Relaxed structures from a DFT study of interstitial Fe in In4AsP3 (P-43m)

They can include metastable forms and reference structures, such as a clean host or a free molecule. Learned potentials proposed many of the starting structures, and made any amorphous part.

A periodic cell (6 As, 1 Fe, 24 In and 18 P atoms, charge -2, net moment 2 μB), relaxed in HSE06 with forces of up to 0.12 eV/Å left:
49
Lattice="-5.9341 -5.9341 5.9341 -5.9341 5.9341 5.9341 -5.9341 0 -11.8683" pbc="T T T"
In -7.518 1.461 -7.528
P -8.954 -2.98 -6.175
As -5.902 0.02 -6.04
P -8.964 2.874 -5.995
As -11.642 -5.734 -5.726
In -7.466 -1.545 -4.686
In -13.263 4.478 -4.536
In -10.334 1.4 -4.421
In -9.693 -3.789 -3.803
P -12.052 -2.968 -3.032
P -5.942 -2.855 -2.958
P -2.928 0.015 -2.966
P -11.905 2.868 -3.035
P -5.914 2.898 -3.018
P -8.848 -0.068 -2.926
Fe -8.079 -2.299 -2.221
In -13.457 1.442 -1.628
In -10.579 -1.545 -1.517
In -4.389 -1.494 -1.519
In -7.475 1.526 -1.52
In -10.409 4.268 -1.535
P -8.941 -2.877 -0.007
As -11.972 0.028 0.017
As -5.96 -0.007 -0.018
P -8.93 2.924 0.051
In -10.306 -4.448 1.443
In -13.404 -1.658 1.441
In -7.507 -1.477 1.51
In -10.456 1.526 1.55
In -4.446 1.504 1.477
In -7.457 4.394 1.528
P -6.024 -2.993 2.92
P -14.896 -0.273 2.904
P -2.99 -0.053 2.864
P -8.949 0.025 2.987
P -5.945 2.943 2.98
In -4.492 -1.521 4.291
In -10.388 -1.551 4.38
In -13.476 1.26 4.368
In -7.462 1.5 4.446
In -7.338 -4.545 4.498
In -4.549 4.469 4.511
P -8.933 -3.029 5.847
As -11.872 -0.052 5.932
As -5.957 -0.055 5.903
P -8.887 2.982 5.949
In -7.558 -1.53 7.365
In -10.399 1.529 7.416
P -9.014 -0.065 8.841

A periodic cell (6 As, 1 Fe, 24 In and 18 P atoms, charge -4), relaxed in HSE06 with forces of up to 0.13 eV/Å left:
49
Lattice="-5.9341 -5.9341 5.9341 -5.9341 5.9341 5.9341 -5.9341 0 -11.8683" pbc="T T T"
In -7.536 1.692 -7.38
In -9.952 -1.765 -7.141
As -6.099 -0.021 -5.957
P -8.745 3.246 -5.747
In -7.851 -1.817 -4.797
In -4.374 1.355 -4.606
In -10.332 1.648 -4.539
In -10.815 -4.333 -4.32
P -11.853 3.184 -3.157
P -6.045 -2.898 -3.09
P -2.967 -0.085 -3.064
P -8.879 0.036 -3.109
P -12.026 -2.698 -2.9
P -5.453 2.491 -2.558
In -13.361 1.664 -1.888
In -7.62 -4.426 -1.768
In -4.522 -1.518 -1.591
In -10.333 -1.353 -1.541
In -7.524 1.385 -1.455
In -10.394 4.552 -1.546
In -15.875 -0.882 -1.08
As -12.009 0.064 -0.207
P -8.924 -2.947 -0.084
As -0.261 0.078 -0.06
P -8.943 2.99 -0.055
As -5.947 -0.031 0.068
P -14.583 1.509 0.314
Fe -14.061 -0.473 0.852
In -10.53 1.528 1.378
In -7.497 -1.542 1.535
In -1.704 -1.392 1.478
In -7.388 4.325 1.483
In -4.495 1.601 1.59
In -12.656 -1.785 2.159
P -15.061 0.022 2.744
P -8.963 0.077 2.897
P -5.948 -2.881 3.004
P -3.042 0.116 3.033
P -5.831 3.16 3.074
In -7.553 -4.36 4.274
In -7.406 1.599 4.343
In -10.232 -1.424 4.533
As -12.027 0.015 5.786
As -5.84 0.05 5.78
P -8.99 2.993 5.869
P -8.86 -2.951 5.975
In -7.429 -1.33 7.322
In -10.576 1.592 7.314
P -8.998 0.124 8.656

A periodic cell (6 As, 1 Fe, 24 In and 18 P atoms, charge -4, net moment 2 μB), relaxed in HSE06 with forces of up to 0.17 eV/Å left:
49
Lattice="-5.9341 -5.9341 5.9341 -5.9341 5.9341 5.9341 -5.9341 0 -11.8683" pbc="T T T"
In -9.882 -1.593 -7.449
In -7.488 1.696 -7.409
As -6.044 0.017 -5.946
P -8.892 3.18 -5.873
In -8.146 -1.411 -5.005
In -4.284 1.325 -4.559
In -13.317 -1.331 -4.464
In -10.394 1.609 -4.482
In -10.569 -4.383 -4.296
P -6.074 -2.806 -3.129
P -2.914 -0.089 -2.972
P -8.934 0.071 -3.002
P -11.965 3.004 -3.016
P -11.923 -2.767 -2.926
P -5.471 2.52 -2.596
In -14.073 2.077 -1.805
In -7.514 -4.381 -1.743
In -4.498 -1.599 -1.587
In -10.457 4.417 -1.51
In -10.343 -1.395 -1.436
In -7.503 1.423 -1.42
As -11.986 0.165 -0.255
P -8.87 -2.976 -0.042
As -5.925 -0.061 0.035
P -8.963 2.951 0.007
P -14.215 1.892 0.692
Fe -14.091 -0.348 0.868
In -7.437 4.389 1.438
In -7.489 -1.525 1.539
In -1.522 -1.412 1.462
In -10.574 1.517 1.45
In -4.449 1.575 1.46
In -12.639 -1.86 1.932
P -8.97 0.066 2.91
P -2.907 0.202 2.874
P -5.982 2.97 2.935
P -5.945 -2.864 3.002
P -14.994 -0.054 2.958
In -7.463 -4.365 4.354
In -7.473 1.5 4.43
In -10.235 -1.445 4.509
As -11.967 0.025 5.804
As -5.815 -0.015 5.774
As -5.977 -5.877 5.858
P -8.942 2.996 5.93
P -8.814 -2.911 5.984
In -10.521 1.563 7.375
P -9.032 0.036 8.771
In -10.357 -1.471 10.328

A periodic cell (6 As, 1 Fe, 24 In and 18 P atoms, charge -3, net moment 1 μB), relaxed in HSE06 with forces of up to 0.19 eV/Å left:
49
Lattice="-5.9341 -5.9341 5.9341 -5.9341 5.9341 5.9341 -5.9341 0 -11.8683" pbc="T T T"
In -7.512 1.464 -7.535
P -8.953 -2.954 -6.139
As -5.906 0.017 -6.035
P -8.979 2.865 -6.013
As -11.638 -5.732 -5.724
In -7.449 -1.539 -4.619
In -13.262 4.482 -4.532
In -10.348 1.409 -4.42
In -9.688 -3.812 -3.763
P -12.072 -2.955 -3.051
P -2.915 0.03 -2.985
P -11.92 2.871 -3.032
P -5.888 2.891 -3.04
P -5.958 -2.86 -2.909
P -8.864 -0.023 -2.944
Fe -8.117 -2.347 -2.166
In -10.572 -1.517 -1.552
In -13.472 1.464 -1.605
In -4.376 -1.482 -1.543
In -7.458 1.529 -1.536
In -10.414 4.253 -1.522
P -8.913 -2.837 -0.028
As -11.977 0.032 0.011
As -5.961 -0.016 -0.024
P -8.934 2.896 0.055
In -10.267 -4.426 1.385
In -13.398 -1.683 1.422
In -7.516 -1.472 1.526
In -4.452 1.501 1.463
In -7.463 4.377 1.524
In -10.496 1.536 1.581
P -6.009 -2.98 2.924
P -14.899 -0.328 2.891
P -2.993 -0.046 2.856
P -8.945 0.042 2.994
P -5.94 2.939 2.983
In -4.478 -1.517 4.305
In -10.375 -1.558 4.368
In -13.46 1.211 4.365
In -7.32 -4.548 4.484
In -7.463 1.507 4.454
In -4.547 4.475 4.504
P -8.929 -3.044 5.832
As -11.855 -0.091 5.941
As -5.966 -0.054 5.907
P -8.888 2.994 5.95
In -7.584 -1.527 7.359
In -10.41 1.53 7.404
P -9.021 -0.044 8.842

A periodic cell (6 As, 1 Fe, 24 In and 18 P atoms, charge -1, net moment 3 μB), relaxed in HSE06 with forces of up to 0.13 eV/Å left:
49
Lattice="-5.9341 -5.9341 5.9341 -5.9341 5.9341 5.9341 -5.9341 0 -11.8683" pbc="T T T"
In -7.532 1.449 -7.518
P -8.941 -2.978 -6.137
As -5.884 0.028 -6.037
P -8.965 2.885 -5.997
As -11.647 -5.741 -5.732
In -7.447 -1.528 -4.691
In -10.381 1.435 -4.454
In -9.724 -3.785 -3.801
P -12.059 -2.978 -3.022
P -8.89 -0.039 -2.951
P -2.93 -0.004 -2.975
P -11.917 2.883 -3.028
P -5.923 2.912 -3.022
P -5.951 -2.923 -2.928
Fe -8.112 -2.208 -2.188
In -13.458 1.445 -1.622
In -10.632 -1.52 -1.519
In -4.398 -1.491 -1.51
In -7.459 1.513 -1.526
In -10.409 4.276 -1.543
P -8.896 -2.927 -0.033
As -11.983 0.036 0.036
As -5.952 -0.002 -0.01
P -8.927 2.921 0.026
In -13.423 -1.649 1.446
In -10.316 -4.449 1.471
In -7.473 -1.495 1.509
In -10.419 1.507 1.533
In -4.439 1.513 1.494
In -7.451 4.388 1.51
P -6.007 -3.009 2.926
P -14.899 -0.232 2.91
P -2.996 -0.062 2.874
P -8.943 -0.002 2.969
P -5.951 2.948 2.978
In -4.489 -1.529 4.31
In -10.379 -1.559 4.384
In -13.439 1.233 4.364
In -7.461 1.487 4.424
In -7.346 -4.551 4.495
In -4.548 4.474 4.5
P -8.932 -3.037 5.852
As -11.844 -0.054 5.941
As -5.965 -0.062 5.897
P -8.879 2.979 5.923
In -7.339 4.482 7.328
In -7.558 -1.533 7.361
In -10.373 1.538 7.415
P -9.002 -0.062 8.844

A periodic cell (6 As, 1 Fe, 24 In and 18 P atoms, charge +3, net moment 5 μB), relaxed in DD-RSH-CAM:
49
Lattice="-5.9341 -5.9341 5.9341 -5.9341 5.9341 5.9341 -5.9341 0 -11.8683" pbc="T T T"
In -7.498 1.51 -7.443
As -5.907 0.071 -5.967
As -11.871 -0.02 -5.904
P -8.946 2.966 -5.948
P -8.846 -3.017 -5.844
In -10.574 -4.396 -4.406
In -7.449 -1.311 -4.417
In -10.386 1.516 -4.44
P -2.986 -0.014 -2.973
P -11.859 3.025 -3.017
P -11.95 -2.906 -2.917
P -8.942 0.067 -2.921
P -5.923 2.967 -2.926
In -13.369 1.53 -1.658
In -10.328 -1.538 -1.538
In -4.386 -1.482 -1.459
In -7.418 1.512 -1.477
In -10.401 4.401 -1.472
In -7.468 -4.393 -1.307
As -5.947 -0.022 0.005
As -0.047 -0.005 -0.025
As -11.906 0.054 0.043
P -8.854 3.022 -0.017
P -8.946 -2.902 0.081
In -13.381 -1.653 1.51
In -1.558 -1.486 1.482
Fe -13.384 1.506 1.513
In -10.199 1.527 1.507
In -4.441 1.498 1.514
In -10.367 -4.418 1.552
In -7.417 -1.484 1.563
In -7.416 4.439 1.552
P -14.791 0.093 2.916
P -11.955 2.917 2.909
P -5.95 -2.995 2.997
P -8.88 0.007 3.009
P -2.981 -0.015 2.979
P -5.923 2.963 2.977
In -7.499 -4.417 4.438
In -10.36 -1.488 4.442
In -4.485 -1.48 4.397
In -7.404 1.514 4.442
P -8.937 -2.968 5.945
P -8.906 2.937 5.926
As -11.854 -0.006 5.967
In -7.498 -1.491 7.425
In -10.375 1.535 7.451
P -8.935 0.008 8.892
In -10.378 -1.489 10.357

A periodic cell (6 As, 1 Fe, 24 In and 18 P atoms, charge +2, net moment 4 μB), relaxed in DD-RSH-CAM with forces of up to 0.20 eV/Å left:
49
Lattice="-5.9341 -5.9341 5.9341 -5.9341 5.9341 5.9341 -5.9341 0 -11.8683" pbc="T T T"
In -7.489 1.516 -7.439
As -5.916 0.059 -5.957
P -8.893 -2.981 -5.887
As -11.876 -0.009 -5.905
P -8.94 2.969 -5.938
In -10.559 -4.404 -4.408
In -7.44 -1.353 -4.413
In -10.382 1.519 -4.428
P -2.983 -0.008 -2.97
P -11.868 3.009 -2.994
P -11.933 -2.912 -2.92
P -8.926 0.054 -2.934
In -13.366 1.509 -1.609
In -10.331 -1.515 -1.517
In -4.402 -1.489 -1.476
In -7.419 1.516 -1.485
In -10.394 4.408 -1.472
In -7.444 -4.394 -1.353
As -11.861 0.025 0.016
As -5.941 -0.012 0.006
As -0.053 -0.011 -0.02
P -8.864 3.006 -0.011
P -8.924 -2.923 0.057
In -10.362 -4.415 1.54
In -13.372 -1.605 1.496
In -7.42 -1.491 1.548
In -1.554 -1.498 1.497
Fe -13.463 1.537 1.534
In -10.237 1.529 1.516
In -4.443 1.506 1.514
In -7.425 4.437 1.54
P -14.832 0.05 2.95
P -11.9 2.95 2.941
P -11.86 -2.962 2.993
P -5.947 -2.987 2.992
P -8.878 0.003 2.998
P -2.981 -0.003 2.975
P -5.929 2.968 2.979
In -7.49 -4.417 4.434
In -10.359 -1.49 4.436
In -4.481 -1.473 4.402
In -7.418 1.514 4.441
P -8.93 -2.966 5.944
P -8.909 2.948 5.929
As -11.854 -0.009 5.964
In -7.489 -1.495 7.434
In -10.371 1.53 7.451
P -8.931 0.007 8.897
In -10.376 -1.49 10.361

A periodic cell (6 As, 1 Fe, 24 In and 18 P atoms, charge +1, net moment 3 μB), relaxed in DD-RSH-CAM with forces of up to 0.19 eV/Å left:
49
Lattice="-5.9341 -5.9341 5.9341 -5.9341 5.9341 5.9341 -5.9341 0 -11.8683" pbc="T T T"
In -7.473 1.518 -7.453
P -8.862 -2.96 -5.91
As -11.875 0.002 -5.914
As -5.921 0.059 -5.95
P -8.92 2.97 -5.942
In -10.455 -4.42 -4.398
In -7.453 -1.36 -4.421
In -10.375 1.526 -4.43
P -5.97 -2.968 -3.009
P -2.99 -0.015 -2.957
P -11.867 3.001 -2.989
P -11.904 -2.934 -2.95
P -8.931 0.05 -2.933
In -13.374 1.524 -1.588
In -10.362 -1.506 -1.507
In -4.439 -1.513 -1.48
In -7.431 1.524 -1.489
In -10.392 4.426 -1.481
In -7.473 -4.42 -1.412
P -8.916 -2.93 0.036
As -11.884 0.031 0.02
As -5.945 0 0.009
As -0.024 0.005 -0.004
P -8.882 3.001 -0.006
In -10.351 -4.415 1.532
In -13.384 -1.576 1.519
In -7.431 -1.493 1.537
In -1.538 -1.49 1.504
In -10.279 1.527 1.511
In -4.437 1.506 1.521
In -7.436 4.441 1.531
Fe -13.482 1.583 1.585
P -11.856 -2.966 2.986
P -5.953 -2.984 2.984
P -14.838 -0.008 2.978
P -8.89 0.008 2.991
P -2.989 -0.012 2.984
P -5.933 2.974 2.976
In -7.479 -4.427 4.435
In -10.362 -1.492 4.436
In -4.466 -1.511 4.436
In -7.429 1.519 4.44
P -8.923 -2.966 5.944
P -8.908 2.958 5.94
As -11.864 0.001 5.951
In -7.471 -1.496 7.435
In -10.371 1.521 7.452
P -8.922 0.003 8.9
In -10.373 -1.492 10.367

A periodic cell (6 As, 1 Fe, 24 In and 18 P atoms, net moment 2 μB), relaxed in DD-RSH-CAM with forces of up to 0.12 eV/Å left:
49
Lattice="-5.9341 -5.9341 5.9341 -5.9341 5.9341 5.9341 -5.9341 0 -11.8683" pbc="T T T"
In -7.478 1.49 -7.455
P -8.859 -3.002 -6.005
P -8.908 2.958 -5.97
As -11.864 0.004 -5.904
As -5.932 0.021 -5.945
In -10.481 -4.375 -4.391
In -7.482 -1.376 -4.381
In -10.371 1.572 -4.428
P -11.953 -2.933 -2.951
P -2.968 -0.017 -2.953
P -11.876 3.002 -2.983
P -8.931 0.106 -2.938
In -10.297 -1.564 -1.573
In -13.347 1.478 -1.582
In -4.43 -1.503 -1.486
In -7.438 1.569 -1.496
In -10.368 4.418 -1.504
In -7.49 -4.362 -1.376
As -11.842 -0.019 -0.025
As -5.963 -0.001 -0.006
As -0.009 -0.006 0
P -8.886 3.001 0.003
P -8.926 -2.921 0.097
In -10.36 -4.444 1.539
In -13.353 -1.583 1.476
In -1.534 -1.498 1.499
In -10.279 1.474 1.481
In -4.444 1.496 1.501
In -7.433 4.432 1.53
In -7.415 -1.493 1.566
Fe -13.778 1.93 1.932
P -14.804 -0.06 2.931
P -11.789 2.929 2.927
P -11.844 -2.976 2.967
P -5.929 -2.984 2.989
P -8.872 -0.003 3.003
P -2.995 -0.016 2.96
P -5.931 2.963 2.974
In -7.454 -4.438 4.433
In -10.367 -1.498 4.421
In -4.447 -1.502 4.44
In -7.428 1.512 4.449
P -8.925 -2.979 5.92
As -11.877 -0.001 5.937
P -8.911 2.96 5.94
In -7.492 -1.502 7.415
In -10.373 1.506 7.442
P -8.922 -0.008 8.876
In -10.361 -1.499 10.352

A periodic cell (6 As, 1 Fe, 24 In and 18 P atoms, charge +4), relaxed in DD-RSH-CAM with forces of up to 0.15 eV/Å left:
49
Lattice="-5.9341 -5.9341 5.9341 -5.9341 5.9341 5.9341 -5.9341 0 -11.8683" pbc="T T T"
In -7.491 1.527 -7.43
As -5.917 0.048 -5.963
P -8.871 -3 -5.866
As -11.869 -0.039 -5.906
P -8.944 2.967 -5.936
In -10.544 -4.378 -4.417
In -7.454 -1.331 -4.409
In -10.4 1.533 -4.441
P -2.979 -0.035 -2.974
P -11.865 3.016 -3
P -11.941 -2.915 -2.918
P -8.946 0.051 -2.918
P -5.922 2.959 -2.931
In -13.373 1.542 -1.621
In -10.347 -1.525 -1.519
In -4.393 -1.495 -1.468
In -7.433 1.531 -1.484
In -10.39 4.415 -1.486
In -7.469 -4.386 -1.337
As -11.912 0.038 0.03
As -5.938 -0.018 -0.001
P -8.871 3.009 -0.015
P -8.945 -2.916 0.068
In -13.382 -1.607 1.519
In -7.425 -1.485 1.535
In -1.547 -1.485 1.501
Fe -13.385 1.535 1.521
In -10.226 1.535 1.52
In -4.438 1.514 1.513
In -7.427 4.434 1.526
In -10.361 -4.414 1.555
P -14.797 0.063 2.946
P -11.929 2.923 2.928
P -5.956 -2.989 2.98
P -8.88 -0.013 2.997
P -2.985 -0.01 2.974
P -5.933 2.958 2.966
In -7.485 -4.411 4.429
In -10.344 -1.491 4.445
In -4.471 -1.489 4.393
In -7.413 1.523 4.438
P -8.92 -2.977 5.948
P -8.897 2.941 5.936
As -5.97 5.912 5.92
As -11.845 -0.011 5.962
In -7.489 -1.489 7.443
In -10.37 1.549 7.453
P -8.939 0.005 8.896
In -10.387 -1.492 10.347

A periodic cell (6 As, 1 Fe, 24 In and 18 P atoms, charge -2, net moment 2 μB), relaxed in DD-RSH-CAM with forces of up to 0.11 eV/Å left:
49
Lattice="-5.9341 -5.9341 5.9341 -5.9341 5.9341 5.9341 -5.9341 0 -11.8683" pbc="T T T"
In -7.524 1.455 -7.548
P -8.955 -2.973 -6.158
As -5.873 0.04 -6.065
P -8.973 2.868 -6.026
As -11.61 -5.718 -5.705
In -7.435 -1.516 -4.714
In -10.379 1.442 -4.455
In -13.251 4.501 -4.523
In -9.72 -3.828 -3.812
P -12.057 -2.966 -3.045
P -8.901 -0.007 -2.976
P -11.929 2.875 -3.029
P -5.918 2.894 -3.021
P -5.878 -2.875 -2.938
P -2.903 0.023 -2.948
Fe -8.05 -2.267 -2.199
In -13.477 1.445 -1.627
In -10.606 -1.527 -1.514
In -4.362 -1.479 -1.502
In -7.48 1.523 -1.528
In -10.411 4.25 -1.542
P -8.941 -2.88 0.038
As -11.987 0.039 0.026
As -5.981 -0.02 -0.017
P -8.922 2.92 0.047
In -13.405 -1.687 1.416
In -10.301 -4.46 1.473
In -7.516 -1.476 1.55
In -10.429 1.505 1.542
In -4.46 1.509 1.475
In -7.458 4.386 1.538
P -6.013 -2.993 2.926
P -14.919 -0.315 2.857
P -3.002 -0.048 2.854
P -8.95 0.035 3.006
P -5.947 2.943 2.995
In -4.486 -1.521 4.293
In -10.389 -1.562 4.377
In -13.483 1.17 4.372
In -7.312 -4.539 4.511
In -7.467 1.51 4.458
In -4.545 4.482 4.504
P -8.937 -3.046 5.837
As -5.968 -0.062 5.899
As -11.853 -0.081 5.953
P -8.864 3.002 5.964
In -7.577 -1.537 7.355
In -10.395 1.546 7.408
P -9.018 -0.057 8.828

A periodic cell (6 As, 1 Fe, 24 In and 18 P atoms, charge -4), relaxed in DD-RSH-CAM with forces of up to 0.12 eV/Å left:
49
Lattice="-5.9341 -5.9341 5.9341 -5.9341 5.9341 5.9341 -5.9341 0 -11.8683" pbc="T T T"
In -7.499 1.702 -7.427
In -9.89 -1.746 -7.201
As -6.114 0.01 -5.93
P -8.708 3.185 -5.731
In -7.906 -1.736 -4.815
In -10.358 1.636 -4.537
In -10.833 -4.373 -4.371
P -6.086 -2.885 -3.138
P -2.983 -0.1 -3.08
P -8.853 0.079 -3.105
P -11.888 3.16 -3.143
P -11.977 -2.696 -2.936
P -5.357 2.412 -2.468
In -13.437 1.648 -1.903
In -7.616 -4.446 -1.802
In -4.553 -1.526 -1.607
In -10.273 -1.367 -1.582
In -10.458 4.506 -1.481
In -7.524 1.419 -1.429
In -15.873 -0.911 -1.09
As -11.967 0.045 -0.288
P -8.897 -2.955 -0.107
As -0.283 0.035 -0.091
P -8.958 2.996 -0.017
As -5.958 -0.037 0.078
P -14.556 1.595 0.352
Fe -14.003 -0.453 0.924
In -10.298 -4.554 1.316
In -10.563 1.507 1.365
In -7.505 -1.554 1.545
In -1.732 -1.4 1.492
In -7.38 4.325 1.502
In -4.503 1.634 1.563
In -12.552 -1.786 2.288
P -15.158 -0.001 2.833
P -8.976 0.089 2.885
P -5.951 -2.867 3.034
P -3.043 0.169 3.002
P -5.812 3.173 3.095
In -7.576 -4.366 4.255
In -7.423 1.615 4.337
In -10.202 -1.414 4.545
As -5.829 0.053 5.737
As -12.041 0.005 5.773
P -9.017 2.993 5.879
P -8.828 -2.944 5.983
In -7.398 -1.318 7.308
In -10.615 1.597 7.318
P -9.03 0.092 8.628

A periodic cell (6 As, 1 Fe, 24 In and 18 P atoms, charge -4, net moment 4 μB), relaxed in DD-RSH-CAM with forces of up to 0.15 eV/Å left:
49
Lattice="-5.9341 -5.9341 5.9341 -5.9341 5.9341 5.9341 -5.9341 0 -11.8683" pbc="T T T"
In -7.425 1.616 -7.453
In -9.907 -1.555 -7.374
As -6.016 -0.021 -5.945
P -8.947 3.03 -5.941
In -8.132 -1.382 -5.001
In -13.328 -1.382 -4.453
In -4.382 1.403 -4.492
In -10.437 1.547 -4.414
In -10.538 -4.437 -4.323
P -6.072 -2.716 -3.138
P -8.927 0.036 -2.989
P -2.938 -0.034 -2.959
P -12 2.951 -2.982
P -11.871 -2.823 -2.946
P -5.775 2.803 -2.893
In -14.141 2.081 -1.761
In -4.487 -1.563 -1.569
In -7.456 1.486 -1.528
In -10.47 4.339 -1.488
In -10.285 -1.475 -1.425
As -11.931 0.142 -0.327
P -8.831 -3.054 -0.044
As -5.962 -0.035 -0.007
P -8.931 2.933 0.004
Fe -14.297 -0.568 0.505
P -14.152 1.916 0.778
In -4.462 1.528 1.447
In -7.477 4.45 1.435
In -7.489 -1.53 1.525
In -1.519 -1.452 1.467
In -10.547 1.564 1.49
In -12.294 -0.726 2.346
P -8.953 0.03 2.931
P -2.918 0.161 2.867
P -6.051 2.909 2.886
P -5.915 -2.832 3.025
P -14.994 -0.151 2.974
In -13.333 1.499 4.165
In -4.509 4.306 4.302
In -7.41 -4.38 4.358
In -7.502 1.476 4.45
In -10.261 -1.539 4.506
As -5.856 -0.016 5.805
As -11.902 0.026 5.88
P -8.957 2.98 5.943
P -8.809 -2.974 5.985
In -10.487 1.548 7.459
P -9.02 -0.045 8.842
As -11.871 -0.021 11.772

A periodic cell (6 As, 1 Fe, 24 In and 18 P atoms, charge -3, net moment 1 μB), relaxed in DD-RSH-CAM with forces of up to 0.22 eV/Å left:
49
Lattice="-5.9341 -5.9341 5.9341 -5.9341 5.9341 5.9341 -5.9341 0 -11.8683" pbc="T T T"
In -7.537 1.458 -7.553
P -8.988 -2.985 -6.18
As -5.883 0.052 -6.06
P -8.955 2.859 -5.991
As -11.613 -5.727 -5.706
In -7.447 -1.539 -4.736
In -13.246 4.488 -4.503
In -10.359 1.403 -4.432
In -9.711 -3.835 -3.818
P -12.07 -3.005 -3.088
P -5.917 -2.844 -2.967
P -2.906 0.03 -2.951
P -11.903 2.869 -3.014
P -5.905 2.902 -3.014
P -8.851 -0.045 -2.941
Fe -8.091 -2.28 -2.148
In -10.687 -1.488 -1.566
In -13.495 1.453 -1.644
In -4.352 -1.508 -1.519
In -7.453 1.516 -1.517
In -10.396 4.263 -1.514
P -9.032 -2.844 -0.012
As -5.965 -0.041 -0.014
As -12.008 0.07 0.031
P -8.899 2.924 0.055
In -13.394 -1.664 1.439
In -10.3 -4.452 1.472
In -7.551 -1.498 1.519
In -10.435 1.531 1.544
In -4.462 1.524 1.47
In -7.449 4.395 1.541
P -6.024 -2.994 2.899
P -14.894 -0.296 2.898
P -3.013 -0.045 2.853
P -8.947 0.049 2.987
P -5.933 2.954 2.996
In -4.504 -1.526 4.276
In -10.377 -1.548 4.364
In -13.436 1.192 4.393
In -7.464 1.527 4.445
In -7.302 -4.533 4.504
In -4.527 4.455 4.529
P -8.945 -3.053 5.815
As -5.974 -0.058 5.897
As -11.82 -0.07 5.971
P -8.856 2.994 5.979
In -7.582 -1.56 7.336
In -10.357 1.55 7.446
P -9.003 -0.096 8.84

A periodic cell (6 As, 1 Fe, 24 In and 18 P atoms, charge -1, net moment 3 μB), relaxed in DD-RSH-CAM:
49
Lattice="-5.9341 -5.9341 5.9341 -5.9341 5.9341 5.9341 -5.9341 0 -11.8683" pbc="T T T"
In -7.536 1.447 -7.52
P -8.944 -2.982 -6.147
As -5.885 0.027 -6.041
P -8.969 2.894 -6.011
As -11.619 -5.72 -5.709
In -7.45 -1.533 -4.697
In -10.394 1.46 -4.466
In -9.74 -3.806 -3.821
P -12.067 -2.985 -3.032
P -8.907 -0.002 -2.964
P -2.922 -0.001 -2.96
P -11.926 2.893 -3.028
P -5.92 2.915 -3.018
P -5.913 -2.94 -2.941
Fe -8.097 -2.181 -2.17
In -13.458 1.443 -1.627
In -10.644 -1.523 -1.525
In -4.382 -1.503 -1.51
In -7.466 1.528 -1.53
In -10.408 4.269 -1.537
P -8.916 -2.941 -0.003
As -11.988 0.036 0.037
As -5.965 -0.017 -0.027
P -8.918 2.929 0.034
In -13.421 -1.657 1.444
In -10.326 -4.468 1.49
In -7.476 -1.506 1.516
In -10.398 1.488 1.521
In -4.448 1.504 1.481
In -7.446 4.393 1.521
P -6.008 -3.01 2.934
P -14.901 -0.244 2.907
P -3 -0.061 2.868
P -8.931 -0.004 2.974
P -5.944 2.944 2.978
In -4.489 -1.525 4.308
In -10.377 -1.557 4.384
In -13.442 1.231 4.36
In -7.46 1.492 4.428
In -7.331 -4.554 4.51
In -4.554 4.486 4.501
P -8.934 -3.043 5.844
As -11.845 -0.055 5.941
As -5.968 -0.063 5.898
P -8.87 2.982 5.939
In -7.332 4.498 7.327
In -7.567 -1.535 7.358
In -10.377 1.54 7.417
P -9.006 -0.063 8.841

A periodic cell (6 As, 24 In and 18 P atoms), relaxed in HSE06 with forces of up to 0.26 eV/Å left:
48
Lattice="-5.9341 -5.9341 5.9341 -5.9341 5.9341 5.9341 -5.9341 0 -11.8683" pbc="T T T"
In -7.426 1.486 -7.432
P -8.893 -2.941 -5.934
As -5.929 -0.031 -5.922
P -8.888 2.955 -5.94
In -10.345 -4.424 -4.439
In -7.429 -1.552 -4.407
In -13.359 -1.512 -4.424
In -10.346 1.49 -4.438
In -13.353 4.42 -4.431
P -11.86 -2.982 -2.966
P -14.82 -0.003 -2.972
P -8.888 -0.016 -2.974
P -2.952 -0.008 -2.971
P -11.852 2.95 -2.973
P -5.927 2.958 -2.975
In -7.432 -4.447 -1.501
In -16.279 -1.515 -1.518
In -10.358 -1.512 -1.511
In -4.414 -1.513 -1.512
In -13.372 1.513 -1.497
In -7.432 1.495 -1.512
In -10.353 4.422 -1.515
P -8.897 -2.977 -0.007
As -17.784 -0.009 -0.008
As -11.862 -0.006 0
As -5.922 -0.011 -0.004
P -8.89 2.959 -0.009
In -10.353 -4.441 1.499
In -13.363 -1.521 1.509
In -7.43 -1.521 1.497
In -10.342 1.494 1.5
In -4.412 1.506 1.493
In -7.429 4.413 1.508
P -2.95 -0.001 2.95
P -5.921 -2.987 2.95
P -14.824 -0.006 2.959
P -8.883 -0.014 2.958
P -11.849 2.941 2.974
P -5.919 2.955 2.964
In -7.429 -4.435 4.427
In -10.351 -1.516 4.414
In -4.427 -1.502 4.384
In -7.434 1.501 4.422
P -8.886 -2.967 5.926
As -11.857 -0.02 5.931
As -5.925 -0.01 5.918
P -8.886 2.966 5.928
In -10.342 1.493 7.426
